Calculated properties

Compound; Symmetry; System; Method; Strain energy E_s [meV per atom]; Applied uniaxial stress (σ > 0 for tension) [GPa]
Ge3Si; P-6m2; -3% uniaxial strain along [0001]; LDA; 10.16; -4.884